Computed values

Calculations on Ni10SnGe in C2/m with r²SCAN-L (remark: doubtful: it includes the strain energy of another functional's geometry) yield a formation energy of -0.1 eV per atom. Calculations on CsAgO2 in Pmmm with HSE yield a volume of 20 Å³ per atom. Calculations on IrRhPt4Al6 in I4/mmm with revTPSS (remark: doubtful: it includes the strain energy of another functional's geometry) yield a formation energy of -0.9 eV per atom. Calculations on IBr3Cl4 in Pm with HSE06+D3(BJ) yield a theoretical band gap of 3.2 eV. Calculations on ordered Cs₀.₅K₀.₅LiTe in P4mm, #99 with HSE yield a theoretical smallest direct gap of 2.959 eV and a hole mass (harmonic mean over directions) of 0.761 m_e. Calculations on Cd2Al2O5 in R3m with GGA-PBEsol yield a hole mass (harmonic mean over directions) of 2.546 m_e. Calculations on Ag₂CdGeTeSe₃ in Cm, #8 with MACE-MPA-0 (machine-learned potential) yield a formation energy of -0.3 eV per atom. Calculations on ThOHI in R-3m with SevenNet-0+D3(BJ) (machine-learned potential) yield an elastic constant C44 of 6.16 GPa and a Poisson's ratio (Hill average) of 0.321. Calculations on CsClF2 in C2/m with AFQMC yield a cohesive energy of 2.714 eV/atom. Calculations on HfFeNiSi₂ (hafnium iron nickel silicide) in I4̄m2, #119 with HSE (remark: without LO-TO splitting) yield a highest zone-center phonon frequency of 536 cm⁻¹. With GGA-PBEsol, we obtain for nickel(II) telluride in R3m, #160 a density of states within about 0.2 eV of the Fermi level of 0.567 states/eV per atom. Calculations on chromium diboride in P6₃/mmc, #194 with rSCAN yield a density of states within about 0.4 eV of the Fermi level of 0.360 states/eV per atom. With GAM, we obtain for CaMgPd₂Si₂ (calcium magnesium palladium silicide) in P3̄m1, #164 a volume of 18 Å³ per atom. With BEEF-vdW, we obtain for RbKCaH4 in I4mm a formation energy of -0.4 eV per atom. Calculations on LuBiO₃ (lutetium bismuth oxide) in R3̄, #148 (on the lattice of LaBiO3) with SCAN0 yield a theoretical smallest direct gap of 5.246 eV. Calculations on Ga₂TaAsO₈ in Cmmm, #65 with GGA-PBEsol yield a bulk modulus of 206 GPa.